orthorhombic GeSe₂ (Fdd2, no. 43)
functional: r2SCAN
a-axis lattice constant: 12.43 Å
b-axis length: 23.88 Å
lattice constant c: 7.391 Å
theoretical density: 4.190 g/cm^3
mean NN distance: 2.368 Å
minimum distance from Ge to its nearest neighbors: 2.363 Å
experimental value: GeSe2 (layered, α-GeS2 type, P21/c): density = 4.39 g/cm³

hexagonal ZnHgS₂ (P6₃mc, no. 186)
functional: LDA
minimum optical phonon frequency ω_min at the Γ point (imaginary modes negative): 24.27 1/cm

monoclinic BiLaO₄ (C2/c, no. 15), -0.5% uniaxial strain parallel to [010]
functional: SOGGA11
computed E_gap: 1.75 eV

rhombohedral Zn₅Be₂S₇ (R3m, no. 160), (0001)-plane biaxial strain: +2%
functional: HSE06
a-axis lattice constant: 3.793 Å
lattice constant c: 63.66 Å
theoretical density: 3.575 g/cm^3
mean NN distance: 2.263 Å
minimum distance from S to its nearest neighbors: 2.089 Å
longest S bond length in the first coordination shell: 2.345 Å

rhombohedral SmKS₂ (R3̄m, no. 166)
functional: PBEsol
K_0: 40 GPa

InSbS2 (R3m), +1.5% biaxial strain in the (0001) plane, other dimensions held
functional: LDA
computed E_gap: 0.73 eV

cubic ScZr₃S₄ (Pm3̄m, no. 221)
functional: SevenNet-l3i5 (machine-learned potential)
frequency of the highest optical mode at Γ in the computed cell: 316.5 1/cm

Cs2NaSbClF5 (I4mm), on the lattice of Cs2NaFeClF5
functional: HSE06
computed E_gap: 4.99 eV

monoclinic Al₆NPAs₄ (Pm, no. 6)
functional: MACE-MPA-0 (machine-learned potential)
E_f: -0.53 eV/atom

tetragonal Cr₂LaSiGeC (P4mm, no. 99)
functional: vdW-DF2
net magnetic moment μ: 0.21 μB per atom

Ba4MnCuSi6 (Fmm2)
functional: PBEsol
remark: not the ground state
a-axis lattice constant: 8.330 Å
b-axis length: 9.849 Å
lattice constant c: 14.44 Å
theoretical density: 4.688 g/cm^3
mean NN distance: 2.734 Å

Mo3NbSe8 (P-6m2)
functional: LDA
remark: doubtful: it includes the strain energy of another functional's geometry
E_f: -0.75 eV/atom

KCuMnCl6 (P312)
functional: PBEsol
remark: doubtful
E_f: -1.07 eV/atom

Zr4Co3NiSi4 (I-42m)
functional: PBEsol+DMFT
max. long-lived d moment (PM state): 0.363 μB
maximum equal-time d-shell moment: 1.419 μB
quasiparticle mass renormalization: 1.250

tetragonal RuSrAs (P4/nmm, no. 129)
functional: HSE06+D3(BJ)
minimum optical phonon frequency ω_min at the Γ point (imaginary modes negative): 108.4 1/cm

cubic CuCo (Pm3̄m, no. 221)
functional: WC
computed E_gap: 0.00 eV

ZrRuMnAl (F-43m)
functional: TM
E_f: -0.42 eV/atom

tetragonal Bi₂OS₂ (P4/nmm, no. 129), -2.25% biaxial strain parallel to (001), zero out-of-plane strain
functional: HSE06+D3
mean NN distance: 2.465 Å
minimum distance from O to its nearest neighbors: 2.303 Å
longest O bond length in the first coordination shell: 2.303 Å

hexagonal NbSe (P6̄m2, no. 187), in the NbS lattice
functional: LDA
density of states within about 0.2 eV of the Fermi energy: 0.566 states/eV per atom
avg. Fermi velocity v_F: 5.664 10⁵ m/s

tetragonal Hf₂SnSr₃O₉ (P4/mmm, no. 123), at a pressure of 1.5 GPa
functional: PBEsol
m_h* (harmonic average over directions): 1.274 mₑ

FeVAs2O8F2 (P-1)
functional: PBEsol
theoretical density: 3.988 g/cm^3
mean NN distance: 1.757 Å
a-axis lattice constant: 5.155 Å
b-axis length: 5.307 Å
lattice constant c: 7.375 Å
mean bond length between the As site and its 4 nearest neighbours: 1.720 Å

tetragonal Cu₂VGe (I4/mmm, no. 139), +2% uniaxial strain parallel to [110]
functional: r2SCAN
average volume per atom: 13.0 A^3/atom

cubic InCu₇ (Fm3̄m, no. 225)
functional: MS1
computed E_gap: 0.00 eV

Ni2SnCuIn2 (P-6m2)
functional: PBEsol
E_f: 0.37 eV/atom